DFT results

Q: What does LDA give for Fe₂CoPd (Pmmm)?
A: The net spin moment is 1.79 μB per atom.

Q: What does PBE+D3(BJ) give for PbSnP₂ (P3m1)?
A: The effective mass of electrons is 0.33 m_e.

In experiments on LiBGeO4 (I-4), a = 4.501, c = 6.898 Å.
Task: estimate the PBE result for LiBGeO₄ (I-4).
Answer: lattice parameter along the a axis 4.551 angstrom, lattice parameter c 6.989 angstrom, crystal density 3.541 g/cc and mean nearest-neighbour distance 1.603 angstrom

Task: estimate the PBE result for γ-molybdenum monocarbide (P-6m2) (+1% uniaxial deformation along [0001]).
Answer: DOS within ~0.2 eV of E_F 0.218 states/eV per atom, average electron speed at the Fermi level 5.383 10⁵ m/s, strain energy E_s 2.479 meV/atom and σ_uniaxial (tensile > 0) 7.847 GPa

Task: estimate the PET-OMat-S (machine-learned potential) result for Ga₂AlNAs₂ (Imm2).
Answer: E_form -0.30 eV per atom

Q: What does PBEsol give for VPb₂ (P6₂22)?
A: The calculated E_gap is 0.00 eV.

Task: estimate the PBEsol result for Sc₂GaAlO₆ (P-6m2) ((0001) plane strained biaxially by -1.2%).
Answer: (0001) out-of-plane strain 1.157 %

Task: estimate the rigid-ion Morse (force field) result for SnGeO4 (Cmmm) (+1.2% uniaxial strain along [010]) (remark: without LO-TO splitting).
Answer: maximum zone-center phonon frequency (no LO-TO splitting) 904 cm-1

Task: estimate the AM05 result for Fe₃Co (Pm-3m).
Answer: DOS within ~0.2 eV of E_F 1.256 states/eV per atom, spin polarization ratio near the Fermi energy -71.00 % and maximum site-projected spin moment 2.621 μ_B

Task: estimate the SCAN result for ScLuAl₂S₆ (P2₁/c).
Answer: E_form -1.60 eV per atom

Task: estimate the HSEsol result for manganese sulfide (P6₃/mmc) (cell parameters taken from MnSe).
Answer: net spin moment 0.00 μB per atom

Q: What does MS2 give for TiCu (P-6m2) (pressure: 7.5 GPa)?
A: The DOS within ~0.2 eV of E_F is 0.968 states/eV per atom and the average electron speed at the Fermi level is 3.181 10⁵ m/s.

Q: What does rVV10 give for GeSb2S4 (R3m)?
A: The elastic constant C33 is 42.90 GPa, the elastic constant C44 is 24.69 GPa and the Poisson's ratio (Voigt–Reuss–Hill average) is 0.256.

Q: What does revPBE+D3(BJ) give for cubic Rb₃Bi (cell parameters taken from Cs₃Bi)?
A: The calculated E_gap is 0.00 eV.

Experimentally, SrO (Fm-3m) at ambient pressure has a band gap of 5.8 eV.
Task: estimate the GW (G0W0@PBE) result for rock-salt strontium oxide (pressure: 4 GPa).
Answer: calculated E_gap 4.92 eV

Task: estimate the PET-OMAD-S (machine-learned potential) result for Al₄PAs₃ (Cc).
Answer: K_0 71 GPa